Calculations on Li₂SnSTe₂ (P3m1, #156) with LDA yield a volume of 22 Å³ per atom.
With PET-OMAD-S (machine-learned potential), we obtain for AuCuGa₂O₄ (P6̄m2, #187) (P = 4 GPa) a volume of 11 Å³ per atom.
Calculations on LiC₂O₂ (C2/m, #12) with r2SCAN yield a volume of 11 Å³ per atom.
With HISS, we obtain for Sr2N2Cl (C2/c) (-3% biaxial strain in the (001) plane) a volume of 19 Å³ per atom.